First-principles data

Crystal, System, Theory, Remark, Result
the reaction HCOOH* → HCO* + OH* on Mo(110) precovered with 2.9 (CH3)3CN per nm², 1.75 nm² cell, rev-vdW-DF2, not checked against measurements, reaction energy (each species adsorbed separately) -1.46 eV
the reaction CH2CF2* → CHCF2* + H* on Ir(100), -, r2SCAN+rVV10//rev-vdW-DF2, not checked against measurements, reaction energy (each species adsorbed separately) -0.33 eV
reaction AlH(CH3)2* → AlH(CH3)* + CH3* on Al-terminated θ-CuAl2(001) precovered with 1.1 iPr-amd per nm², "1.83 nm² cell, iPr-amd: N,N'-diisopropylacetamidinate", RPBE//rev-vdW-DF2, this method puts whole depositions too far uphill, reaction energy (each species adsorbed separately) -0.33 eV
surface reaction chd(ads) → cyclo[CH2CHCHCHCHCH](ads) + H(ads) on Rh(100), "chd: 1,3-cyclohexadiene", r2SCAN+rVV10//rev-vdW-DF2, not checked against measurements, reaction energy (each species adsorbed separately) -0.72 eV
"fluorinated beta-Ga2O3(010), 11.6 F/nm²", "ligand transfer F* + SiF3Cl → Cl* + SiF4, which hands Cl to a top Ga atom (originally bonded to 3 F and 2 O), 1.37 nm² cell", r2SCAN+rVV10, "not checked against measurements; the ligand ends on another atom; the surface is metastable, as it has a lower form", reaction energy (from the separated reactants to the separated products) -0.88 eV
the reaction CH3CC* → CH2CC* + H* on Al-terminated NiAl(100), -, optB88-vdW//rev-vdW-DF2, not checked against measurements, reaction energy (each species adsorbed separately) -0.33 eV
a-Si3N4 surface at coverages of 4.3 nm⁻² for NH2 and 4.3 nm⁻² for NH, "etch step (*N)3Si(NH2) + HF(g) + H2O(g) → (*N)2SiF(NH2) + *NH + H2O(g) (HF breaking the Si-N back bond, with H2O as the proton's relay), at the Si that starts bonded to N at 1.73, N at 1.73, N at 1.79 and N at 1.79 Å, whose 1.79 Å bond breaks, 1.16 nm² cell", HSE06-D3(BJ)//r2SCAN+rVV10, "not checked against measurements; one patch of a glass that a learned potential made; one site of one small amorphous model; the product has a lower form; the surface is metastable, as it has a lower form", "reaction energy (from the separated reactants to the separated products, at the best site found) -1.98 eV"
"zb-ZnS(110), bare", "etch step HF(g) → F (on 1 Zn) + H (on 1 S), with the surface's Zn-S parted (HF splitting its H-F bond, starting over Zn and S), 1.22 nm² cell", r2SCAN+rVV10, not checked against measurements; the product is barely a minimum, reaction energy (from the separated reactants to the product) 0.26 eV
GeS2 (amorphous), "reaction Ge-S + HCl → Ge-Cl + H-S of one molecule with one Ge-S bond, at one 2.14 Å bond picked for a low product, with the attacked Ge bonded to 3 S, and the leaving S to 2 Ge at an angle of 104° to the bond", r2SCAN on r2SCAN+rVV10 geometries, the same calculation in r2SCAN+rVV10 missed its lab check on reaction energies; a learned potential made the glass; the molecule splits at another bond first; the attacked bond doesn't fully break, "reaction energy (from the free gas and the empty glass, negative if favourable) -0.62 eV"
HfHCl2* → HfCl2* + H* on Hf/N-terminated HfN(100), -, rev-vdW-DF2, this method puts whole depositions too far uphill, reaction energy (each species adsorbed separately) 0.36 eV
the reaction Ru(chd)* → Ru(cyclo[CH2CHCHCHCHCH])* + H* on Ru(10-15) precovered with 13.3 O per nm², "1.35 nm² cell, chd: 1,3-cyclohexadiene", r2SCAN+rVV10//rev-vdW-DF2, "this method puts whole depositions too far uphill; the layer rearranges into a higher form than its reference, and a lower one may exist; the search may have missed a lower arrangement of the layer", reaction energy (each species adsorbed separately) 0.56 eV
the reaction Al(CH3CH(CH2)CH3)2* → Al(CH3CH(CH2)CH3)* + CH3CH(CH2)CH3* on Al-terminated Ni2Al3(10-11), -, r2SCAN+rVV10//rev-vdW-DF2, this method puts whole depositions too far uphill, reaction energy (each species adsorbed separately) -0.63 eV
splitting of surface-bound SiH2I2 into surface-bound SiH2I and I on the Co/Si-terminated (100) face of CoSi already carrying 13.7 adsorbed silicon atoms per square nanometer, 1.17 nm² cell, optB88-vdW//rev-vdW-DF2, not checked against measurements, reaction energy (each species adsorbed separately) -1.25 eV
reaction Co(EtCp)2* + H* → Co(EtCp)* + EtCpH* on Co/Si-terminated CoSi2(110), EtCpH: 1-ethylcyclopentadiene, RPBE//rev-vdW-DF2, this method puts whole depositions too far uphill, reaction energy (each species adsorbed separately) -0.87 eV
CH3CHCHN(CH3)CH3* dissociation to N(CH3)2* and CH3CHCH* on the mixed Ni/Si termination of NiSi(010) (b < a < c setting), -, r2SCAN+rVV10//rev-vdW-DF2, not checked against measurements, reaction energy (each species adsorbed separately) -0.62 eV
reaction Ti(CH3CH(CH3)O)2* + H* → Ti(CH3CH(CH3)O)* + CH3CH(CH3)OH* on Si/Ti-terminated C54-TiSi2(131) (axes a < b < c), -, r2SCAN+rVV10//rev-vdW-DF2, this method puts whole depositions too far uphill, reaction energy (each species adsorbed separately) 1.77 eV